Y4InS3 in Pm-3m, (100) surface | DFT (r2SCAN) | surface energy per unit area: 0.66 J m⁻²
rhombohedral AgScGeSe$_3$ in No. 160, (01-15) face | DFT (r2SCAN) | surface energy per unit area: 0.36 J m⁻²
perovskite MnSnO$_3$ in No. 62, (021) face | r²SCAN+U | surface energy per unit area: 1.32 J m⁻²
HfTaPS in Imm2, (103) surface | DFT (r2SCAN) | surface energy per unit area: 1.91 J m⁻²
Bi2Sb2Te3 in R-3m, (10-14) surface | r²SCAN+rVV10 | surface energy per unit area: 0.49 J m⁻²
cubic Li$_3$Pt$_4$Al in No. 229, (100) face | DFT (r2SCAN) | surface energy per unit area: 1.77 J m⁻²
Cu2Nb4O11 in Cc, (11-1) surface | r²SCAN+U | surface energy per unit area: 0.91 J m⁻²
Ba2HgTaO6 in Fm-3m, (210) surface | DFT (r2SCAN) | surface energy per unit area: 0.83 J m⁻²
orthorhombic Sb$_2$TeSe$_2$ in No. 62, (101) face | r²SCAN+D4 | surface energy per unit area: 0.19 J m⁻²
cubic Nb$_{13}$Ge$_3$ in No. 202, (111) face | DFT (r2SCAN) | surface energy per unit area: 2.25 J m⁻²
hexagonal Sc$_2$Hf$_3$BP$_3$ in No. 193, (10-10) face | DFT (PBEsol) | surface energy per unit area: 1.59 J m⁻²
tetragonal ZnAl$_2$GeN$_4$ in No. 82, (100) face | DFT (r2SCAN) | surface energy per unit area: 3.15 J m⁻²
AlSnF5 in P212121, (100) surface | DFT (r2SCAN) | surface energy per unit area: 0.09 J m⁻²
orthorhombic LiMgGa in No. 62, (210) face | DFT (r2SCAN) | surface energy per unit area: 0.66 J m⁻²
rhombohedral ordered Au$_3$Sn$_{0.5}$Ge$_{1.5}$Si$_3$P$_6$ in No. 160, (10-10) face | DFT (r2SCAN) (remark: may be polar) | surface energy per unit area: 0.85 J m⁻²
orthorhombic ZnBeS$_2$ in No. 33, (120) face | DFT (r2SCAN) | surface energy per unit area: 0.56 J m⁻²
tetragonal BeB$_2$CN$_4$ in No. 82, (103) face | DFT (r2SCAN) (remark: may be polar) | surface energy per unit area: 3.35 J m⁻²
TaWAs2 in P-6m2, (20-21) surface | DFT (r2SCAN) | surface energy per unit area: 1.55 J m⁻²
AgIn3 in Pm-3m, (111) surface | DFT (PBEsol) | surface energy per unit area: 0.43 J m⁻²
monoclinic Li$_3$Nd$_2$(BO$_3$)$_3$ in No. 14, (001) face | r²SCAN+rVV10 | surface energy per unit area: 1.24 J m⁻²
monoclinic Ag$_3$In$_8$Ga in No. 5, (111) face | DFT (PBEsol) | surface energy per unit area: 0.63 J m⁻²
orthorhombic NaCuO$_2$ in No. 58, (100) face | DFT (r2SCAN) | surface energy per unit area: 0.42 J m⁻²
tetragonal ordered Cd$_{0.5}$Zn$_{0.5}$Sb$_2$ in No. 76, (001) face | r²SCAN+rVV10 | surface energy per unit area: 0.40 J m⁻²
Li2PdGa in F-43m, (331) surface | DFT (r2SCAN) | surface energy per unit area: 0.91 J m⁻²